Simulation summary

formula	symmetry	theory	electronic density of states near the Fermi level (within about 0.4 eV) [states/eV per atom]
AlZn4Sr2Ge3	No. 115	r2SCAN+SOC	0.210